First-principles data

1. N_O near the a-HfO2/a-In3GaZn2O8 interface, layer: amorphous HfO2, distance from interface 1: 0.5 Å, bonded atoms: 2 Hf + 1 In + 1 Zn: HISS (remark: one site in one model; shallow levels aren't counted; includes a wider rearrangement of the stack; a more oxidized form may be more stable) stable charge with the Fermi level at the VBM of amorphous In3GaZn2O8 5 e, stable charge with the Fermi level at the CBM of amorphous In3GaZn2O8 -1 e